Calculated properties

Nb4C3Si MAX phase; r2SCAN meta-GGA (remark: doubtful); electronic DOS in a window of about ±0.4 eV centered on the Fermi energy: 0.385 states/eV per atom
LuAlGa2O6 in Cm; DFT (PBE) (remark: doubtful: it includes the strain energy of another functional's geometry); enthalpy of formation: -2.37 eV per atom
CoCu in P-6m2; MEAM (force field) (remark: without LO-TO splitting); maximum zone-center phonon frequency (no LO-TO splitting): 230 cm^-1
B20 nickel monosilicide, (001) slab, film 6.8 angstroms in thickness; CHGNet 0.3.0 (machine-learned potential); γ_surf: 0.63 J m-2
Sr2PdZnSi6 in Cm, (010) surface, 8.8 Å film; DFT (PBE); vacuum work function: 3.59 eV
CoPdGe2 in Pmn21; PET-OMat-S (machine-learned potential); modulus of rigidity (Hill average): 51.82 GPa; Young's modulus E in the Hill approximation: 138.1 GPa; ν (Hill average): 0.333; longitudinal acoustic velocity (polycrystalline average): 4.891 km/s; shear sound speed (polycrystalline): 2.450 km/s; θD from elastic constants: 332.2 K
ScInN2 in P3m1; PET-OMat-S (machine-learned potential); B0: 128 GPa
TaWS4, 2D slab; WC; theoretical electronic band gap: 0.00 eV